Computed values

## RbMg4Sb3 in P4/mmm, neutral Sb vacancy (4-fold site), 32-atom cell
HISS results
remark: doubtful
computed widest gap near the Fermi level: 0.878 eV
net spin moment of the cell: 1 μB

## RuIrO4 in Cmmm
vdW-DF2 results
remark: doubtful: it includes the strain energy of another functional's geometry
formation energy: -1.21 eV per atom

## Ti5Ge3 in P-31m
HISS results
density of states within about 0.4 eV of the Fermi level: 0.392 states/eV per atom

## rhombohedral Th₂S₂SeH₂ in R3̄m
r2SCAN+D3(BJ) results
mean electron effective mass: 0.76 electron masses

## orthorhombic dinickel boride (Ni₂B) in Pnma, neutral Bᵢ, Ni-rich case, periodic cell with 24 atoms
r2SCAN meta-GGA results
formation energy: 1.57 eV

## orthorhombic Cs₂Rh₂NiS₄(110) slab in Fmmm, 5.1 Å thick
DFT (PBEsol) results
mean distance to the nearest neighbour: 2.452 Å
distance between the film's outermost nuclei: 5.402 Å
shortest distance between two atoms: 2.164 Å

## tetragonal RbCl₂ in I4/mmm, neutral V_Rb, 30-atom simulation cell
DFT (PBEsol) results
net spin moment of the cell: 1 μB
largest spin moment on one atom: 0.125 μB

## D88 pentatitanium trisilicide
optPBE-vdW results
density of states within about 0.4 eV of the Fermi level: 0.751 states/eV per atom